First-principles data

GaAs, Se_As-O_As complex, charge +1, spin 1/2, about Cs symmetry, nucleus: As with 4 Ga at 2.45 to 2.46 Å, 6.22 Å from the atom with the most spin, mean of 2 alike
functional: r2SCAN on HSE06 geometries
remark: this charge is never the stable one; the isotropic part lacks core polarization; in a test radical the isotropic part was over 25% off the all-electron value
⁷⁵As isotropic hfcc: 45.4 MHz
b(⁷⁵As) (anisotropic hf term, A∥ = a + 2b): 6.72 MHz